Simulation summary

a-SiO₂ terminated by OH at an areal density of 4.1 nm⁻², band of the Si-O stretch of OH bonded to Si (3 modes per cell) at the reacting site before the step O-H* + O-Hf(OH)3* → (O)2Hf(OH)2* + H2O (earlier: HfCl4 binds at O-H and loses Cl as HCl, then H2O replaces the grafted group's Cl with OH, releasing HCl (three times)), 1.5 nm² per periodic cell by r2SCAN+rVV10 (remark: such values missed their lab check in r2SCAN+rVV10; one small patch, and a learned potential made the glass) -> intensity-weighted centroid of the harmonic frequencies 973 cm-1, vibrational wavenumber in the harmonic approximation with hydrogen exchanged for deuterium 986 cm-1
wurtzite GaN in P6₃mc, P-As pair (P(N)–As(N)), charge +1, C1 symmetry, local vibrational mode: the highest of 3, in a phonon gap by RPBE at r2SCAN's lattice (remark: its lab check passed, but had no case like this) -> mode frequency (harmonic) 472 cm-1